Computed values

1. LiNbO3-type TaLiO3, Cl-for-O substitution: r2SCAN with HSE06 band edges (remark: further charges may be stable) ε(0/1+) − Ev 4.84 eV, Ec − ε(0/1+) 0.54 eV
2. YOF (P21/c), S on F's site: r2SCAN with HSE06 band edges (remark: further charges may be stable) ε(1+/3+) − Ev 1.57 eV, Ec − ε(1+/3+) 5.08 eV, ε(0/1+) − Ev 1.73 eV, Ec − ε(0/1+) 4.93 eV, ε(1−/0) − Ev 1.86 eV, Ec − ε(1−/0) 4.80 eV
3. ZnTe, Zn self-interstitial: DD-RSH-CAM ε(1+/2+) − Ev 1.40 eV, Ec − ε(1+/2+) 1.41 eV, ε(0/1+) − Ev 1.67 eV, Ec − ε(0/1+) 1.13 eV
4. Al2CaSr5O8F2 (Fmm2), Mg-for-Al substitution: r2SCAN with HSE06 band edges (remark: further charges may be stable) ε(1−/0) − Ev 1.43 eV, Ec − ε(1−/0) 4.57 eV